crystal  theory  remark  dissociation energy at 0 K [eV]
splitting of the free GeH⁺ molecular ion into a singly charged germanium cation and a neutral hydrogen atom  ωB97M-V//ωB97X-D3(BJ)  not checked against measurements  2.78
the gas-phase dissociation HfMeF3⁺ → HfMeF2⁺ + F  ωB97M-V//ωB97X-D3(BJ)  not checked against measurements  4.35